First-principles data

r2SCAN+rVV10 run on Sc2SnC (P63/mmc) finished: enthalpy of formation = -0.82 eV/atom
r²SCAN run on hexagonal Y3CuGeSe7 (No. 173) finished: enthalpy of formation = -1.48 eV/atom
r²SCAN run on cubic CaCu3Rh4O12 (No. 204) finished: enthalpy of formation = -1.13 eV/atom
r2SCAN+U run on monoclinic AgVTeO5 (No. 14) finished: enthalpy of formation = -1.52 eV/atom
r²SCAN run on tetragonal Cu3BS4 (No. 121) finished: enthalpy of formation = -0.40 eV/atom
r²SCAN run on tetragonal Ag2CuPSe4 (No. 82) finished: enthalpy of formation = -0.17 eV/atom
r²SCAN run on tetragonal Fe3Pd4Cu (No. 123) finished: enthalpy of formation = -0.12 eV/atom
r²SCAN run on chalcopyrite BeSnAs2 finished: enthalpy of formation = -0.25 eV/atom